First-principles data

When a Ga atom (bonded to 4 O at 1.82 to 1.90 Å) in low-density a-InGaZnO$_{4}$ (ρ = 5.24 g/cm³) (defect-free, quenched sample 6) is calculated with HSE06 on r²SCAN geometries (remark: such values missed their lab check; a learned potential made the glass), the ⁷¹Ga quadrupolar coupling constant C_Q is -19.7 MHz.